First-principles data

fluorine-terminated rutile SnO$_2$(110) at 9.3 F nm⁻², reaction Sn* + 4 F* + 3 SiI4(g) → Sn vacancy + SnFI3(g) + 3 SiFI3(g) at a top Sn atom (originally bonded to 5 O and 1 F), 1.29 nm² cell by ωB97M-V//r²SCAN+rVV10 (remark: r2SCAN+rVV10 missed its lab check on which materials etch; sensitive to the slab's thickness) -> net reaction energy per atom removed 2.26 eV
bulk ZnCl2 (space group Pna21), etch reaction ZnCl2(s) + 2 H2O(g) → Zn(OH)2(g) + 2 HCl(g) by rev-vdW-DF2//r²SCAN+rVV10 (remark: only r2SCAN+rVV10 has a lab check's verdict) -> net reaction energy per atom removed 3.08 eV
β-ZrF$_4$ (-111) surface, reaction Zr* + 4 F* + SiH4(g) → Zr vacancy + ZrHF3(g) + SiH3F(g) at a top Zr atom (originally bonded to 6 F), 1.80 nm² cell by r²SCAN+rVV10 (remark: this method missed its lab check on which materials etch) -> net reaction energy per atom removed 3.84 eV
surface-chlorinated monoclinic HfO$_2$(-111) (Cl coverage: 9.2 atoms/nm²), reaction Hf* + 4 Cl* + 3 Hdmae(g) → Hf vacancy + HfCl(dmae)3(g) + 3 HCl(g) (dmae = 2-dimethylaminoethoxide) at a top Hf atom (originally bonded to 4 O and 3 Cl), 1.31 nm² cell by ωB97M-V//r²SCAN+rVV10 (remark: r2SCAN+rVV10 missed its lab check on which materials etch; includes the strain of a crowded layer; may include a rearrangement of the surface) -> net reaction energy per atom removed 0.95 eV
solid CuCl (space group F-43m), etch reaction CuCl(s) + C2H6(g) → Cu(C2H5)(g) + HCl(g) by r²SCAN+rVV10 -> net reaction energy per atom removed 4.08 eV
amorphous HfF$_4$, reaction Hf* + 4 F* + 4 CH3OH(g) → Hf vacancy + Hf(OCH3)4(g) + 4 HF(g) at a top Hf atom (originally bonded to 6 F), 1.39 nm² cell by HSE06-D3(BJ)//r²SCAN+rVV10 (remark: r2SCAN+rVV10 missed its lab check on which materials etch; one site of one small amorphous model) -> net reaction energy per atom removed 4.43 eV
NiCl$_2$(10-14) with one added NiCl$_2$ unit, reaction Ni* + 2 Cl* + HNMe2(g) → NiCl(NMe2)(g) + HCl(g) at the added Ni atom (originally bonded to 4 Cl), 1.44 nm² cell by HSE06-D3(BJ)//r²SCAN+rVV10 (remark: r2SCAN+rVV10 missed its lab check on which materials etch) -> net reaction energy per atom removed 2.25 eV
clean α-Fe$_2$O$_3$(01-12) surface, reaction Fe* + 3 HCOOH(g) → Fe vacancy holding 3 H + Fe(HCOO)3(g) at a top Fe atom (originally bonded to 5 O), 1.35 nm² cell by HSE06-D3(BJ)//r²SCAN+rVV10 (remark: r2SCAN+rVV10 missed its lab check on which materials etch; the last uptake includes an O atom's return to its site) -> net reaction energy per atom removed -0.88 eV
solid CrF$_3$ (space group R-3c), etch reaction CrF3(s) + 3 CH4(g) → Cr(CH3)3(g) + 3 HF(g) by rev-vdW-DF2//r²SCAN+rVV10 (remark: only r2SCAN+rVV10 has a lab check's verdict) -> net reaction energy per atom removed 7.64 eV
solid MgCl$_2$ (space group R-3m), etch reaction MgCl2(s) + 2 SMe2(g) → MgCl2(SMe2)2(g) by RPBE//r²SCAN+rVV10 (remark: only r2SCAN+rVV10 has a lab check's verdict) -> net reaction energy per atom removed 0.28 eV
bulk SrF2 (space group Fm-3m), etch reaction SrF2(s) + HBr(g) → SrFBr(g) + HF(g) by r²SCAN+rVV10 -> net reaction energy per atom removed 4.17 eV
solid MnCl$_2$ (space group R-3m), etch reaction MnCl2(s) + CH3SH(g) → MnCl(SCH3)(g) + HCl(g) by rev-vdW-DF2//r²SCAN+rVV10 (remark: only r2SCAN+rVV10 has a lab check's verdict) -> net reaction energy per atom removed 2.55 eV